With PET-OMAD-S (machine-learned potential), we obtain for RuCuAl4 (I422) a lowest optical-branch frequency at the BZ center (negative for an imaginary mode) of 142.4 cm-1.
With MACE-MPA-0+D3(BJ) (machine-learned potential), we obtain for monoclinic SnGeBi4Se8 (Cm) a lowest optical-branch frequency at the BZ center (negative for an imaginary mode) of 35.75 cm-1.
Calculations on trigonal ZrHfCN (P3m1) with GGA-PBE yield a lowest optical-branch frequency at the BZ center (negative for an imaginary mode) of 156.5 cm-1.
With PET-OMat-S+D3(BJ) (machine-learned potential), we obtain for Mo2Se3Te (Cm) a lowest optical-branch frequency at the BZ center (negative for an imaginary mode) of 25.88 cm-1.
With Stillinger-Weber (force field), we obtain for rhombohedral Zn2Cd3S3Se2 (R3m) a lowest optical-branch frequency at the BZ center (negative for an imaginary mode) of 47.73 cm-1.
Calculations on orthorhombic Ta3Ge2Si4 (C222) with PET-OMat-S (machine-learned potential) yield a lowest optical-branch frequency at the BZ center (negative for an imaginary mode) of 97.55 cm-1.
With MACE-MPA-0 (machine-learned potential), we obtain for NiAgCu2 (P4mm) a lowest optical-branch frequency at the BZ center (negative for an imaginary mode) of 96.84 cm-1.
With PET-OMat-S (machine-learned potential), we obtain for TiMnSi2 (Pmn21) a lowest optical-branch frequency at the BZ center (negative for an imaginary mode) of 130.0 cm-1.